Within r2SCAN, Sr2YbSbO6 (P21/c) is found to have an electric field gradient Vzz at Sr of -4.57 ×10²¹ V/m², a quadrupole asymmetry parameter for strontium of 0.44, a magnitude of the Sr quadrupole coupling constant of 33.7 MHz, a highest ν_NQR(Sr) of 5.52 MHz, an electric field gradient Vzz at Sb of 0.76 ×10²¹ V/m² and a quadrupole asymmetry parameter for antimony of 0.98.
RbCoF4 (P-1) was studied in r2SCAN+U, where its electric field gradient Vzz at Rb equals -2.56 ×10²¹ V/m², its quadrupole asymmetry parameter for rubidium equals 0.83, its magnitude of the Rb quadrupole coupling constant equals 8.27 MHz, its highest ν_NQR(Rb) equals 4.59 MHz, its electric field gradient Vzz at Co equals 19.3 ×10²¹ V/m² and its quadrupole asymmetry parameter for cobalt equals 0.27.
Within r2SCAN+U, CoFeP4O12 (C2/c) is found to have an electric field gradient Vzz at Co of 8.79 ×10²¹ V/m², a quadrupole asymmetry parameter for cobalt of 0.98, a magnitude of the Co quadrupole coupling constant of 89.2 MHz, a highest ν_NQR(Co) of 17.1 MHz, an electric field gradient Vzz at Fe of 19.6 ×10²¹ V/m² and a quadrupole asymmetry parameter for iron of 0.26.
Ca2MgIr2 (Immm) was studied in r2SCAN, where its electric field gradient Vzz at Ca equals -3.11 ×10²¹ V/m², its quadrupole asymmetry parameter for calcium equals 0.79, its magnitude of the Ca quadrupole coupling constant equals 3.07 MHz, its highest ν_NQR(Ca) equals 0.614 MHz, its electric field gradient Vzz at Mg equals 3.28 ×10²¹ V/m² and its quadrupole asymmetry parameter for magnesium equals 0.85.
LaRu4B4 (P42/n) was studied in r2SCAN, where its electric field gradient Vzz at La equals 16.5 ×10²¹ V/m², its quadrupole asymmetry parameter for lanthanum equals 0.00, its magnitude of the La quadrupole coupling constant equals 82.4 MHz, its highest ν_NQR(La) equals 17.7 MHz, its electric field gradient Vzz at Ru equals 6.77 ×10²¹ V/m² and its quadrupole asymmetry parameter for ruthenium equals 0.54.
Within r2SCAN+rVV10, Sr4La2Sb3O2 (I4/mmm) is found to have an electric field gradient Vzz at Sr of 4.92 ×10²¹ V/m², a quadrupole asymmetry parameter for strontium of 0.94, a magnitude of the Sr quadrupole coupling constant of 36.3 MHz, a highest ν_NQR(Sr) of 5.58 MHz, an electric field gradient Vzz at La of -18.0 ×10²¹ V/m² and a quadrupole asymmetry parameter for lanthanum of 0.00.
Within r2SCAN, Li2VPN4 (I-4) is found to have an electric field gradient Vzz at N of 2.92 ×10²¹ V/m², a quadrupole asymmetry parameter for nitrogen of 0.17, a magnitude of the N quadrupole coupling constant of 1.44 MHz and a highest ν_NQR(N) of 1.14 MHz.
Nd3Rh4Sn13 (Pm-3n) was studied in r2SCAN, where its electric field gradient Vzz at Rh equals 2.03 ×10²¹ V/m² and its quadrupole asymmetry parameter for rhodium equals 0.00.
Ti6SnN (R-3m) was studied in r2SCAN, where its electric field gradient Vzz at N equals 0.67 ×10²¹ V/m², its quadrupole asymmetry parameter for nitrogen equals 0.00, its magnitude of the N quadrupole coupling constant equals 0.332 MHz and its highest ν_NQR(N) equals 0.249 MHz.
Within r2SCAN+rVV10, Ba2Sn2Sb2P (C2/m) is found to have an electric field gradient Vzz at Ba of -3.79 ×10²¹ V/m², a quadrupole asymmetry parameter for barium of 0.17, a magnitude of the Ba quadrupole coupling constant of 21.6 MHz, a highest ν_NQR(Ba) of 10.9 MHz, an electric field gradient Vzz at Sn of 4.66 ×10²¹ V/m² and a quadrupole asymmetry parameter for tin of 0.39.
MnNi4Zn3 (R-3m) was studied in r2SCAN, where its electric field gradient Vzz at Mn equals -0.46 ×10²¹ V/m², its quadrupole asymmetry parameter for manganese equals 0.00, its magnitude of the Mn quadrupole coupling constant equals 3.64 MHz and its highest ν_NQR(Mn) equals 1.09 MHz.
SmRh2B2C (I4/mmm) was studied in r2SCAN, where its electric field gradient Vzz at Rh equals 12.9 ×10²¹ V/m², its quadrupole asymmetry parameter for rhodium equals 0.00, its electric field gradient Vzz at B equals -1.48 ×10²¹ V/m², its quadrupole asymmetry parameter for boron equals 0.00, its magnitude of the B quadrupole coupling constant equals 1.46 MHz and its highest ν_NQR(B) equals 0.729 MHz.